Calculated properties

TiGa6AlAs8 [P1], close pair
functional: DFT-PBEsol
remark: doubtful
total magnetization of the cell: 0.204 Bohr magnetons
largest on-site spin moment: 0.107 Bohr magnetons
pair binding energy (negative = bound): -0.222 eV

Ti4O5 [I4/m], C substituting for O (5-fold site), 5% C
functional: hybrid DFT (HSE06)
density of electronic states g(E) within roughly 0.4 eV on either side of the Fermi level: 0.242 states/eV per atom

ScHf₂N₃ [P3̄m1, No. 164], hafnium-site zirconium, site fraction 1/8
functional: DFT-PBEsol
density of electronic states g(E) within roughly 0.4 eV on either side of the Fermi level: 0.268 states/eV per atom

RuAgF6 [P-31c], O substituting for F, 8.33% O
functional: r²SCAN0
total magnetization of the cell: 3 Bohr magnetons
largest on-site spin moment: 2.336 Bohr magnetons

α-AgGaO₂ [R3̄m, No. 166], gallium-site iron, site fraction 1/13
functional: r²SCAN+rVV10
substitution energy E_sub: 1.41 eV

ordered Cd₀.₂Zn₀.₈S₀.₄Te₀.₆ [R3m, No. 160], (112̄0)-oriented surface, t_film = 4.2 Å
functional: DFT-PBEsol
EA: 3.23 eV

MgCd5S6 [R3], Zn substituting for Cd (site 3 of 3), 1 in 20
functional: hybrid DFT (HSE06)
calculated largest energy gap near the Fermi level: 2.544 eV
calculated energy of the lowest unoccupied state relative to the highest occupied state: 2.544 eV

AgAlSiS₄ [I4̄, No. 82]
functional: hybrid DFT (HSE06)
calculated largest energy gap near the Fermi level: 4.079 eV
calculated energy of the lowest unoccupied state relative to the highest occupied state: 4.079 eV

ZrSc₂Sn [P4/mmm, No. 123]
functional: DFT (r2SCAN)
bulk modulus B0: 80 GPa

HfTi2Ru4Al [Pmmm]
functional: DFT-PBEsol
isotropic aggregate VS: 3.266 km/s
Debye temperature from elastic wave velocities: 444.7 K

Zr₄IrPt [P4/mcc, No. 124], neutral iridium vacancy, 24 atoms/cell
functional: r²SCAN+SOC
remark: doubtful: the average over energy may be far from the value at the Fermi level itself, and can even change the other way
density of electronic states g(E) within roughly 0.4 eV on either side of the Fermi level: 1.154 states/eV per atom

Nb6Mo5Al [Immm], (001) surface, 20.3 Å film
functional: optB88-vdW
remark: doubtful: it includes the strain energy of another functional's geometry
surface energy per unit area: 2.83 J/m2